First-principles data

[HSE06] silicon-I, substitutional Sn dopant paired with a substitutional In dopant, charge 0, spin 1/2, about C3v symmetry, nucleus: Si with 3 Si at 2.34 to 2.35 Å and 1 Sn at 2.52 Å, 2.52 Å from the atom with the most spin, mean of 3 alike (remark: the isotropic part lacks core polarization): principal ²⁹Si hyperfine value (smallest in size) = -4.10 MHz, principal ²⁹Si hyperfine value (middle in size) = 6.23 MHz, principal ²⁹Si hyperfine value (largest in size) = 7.49 MHz